First-principles data

At the LDA level, Ti5CuAl4 in P4/mmm, No. 123 shows an electronic density of states near the Fermi level (within about 0.2 eV) of 0.879 states/eV per atom. According to HSE06, Nb2WSi3C6 in P3m1 (remark: doubtful: it includes the strain energy of another functional's geometry) has a ΔH_f of 0.13 eV/atom.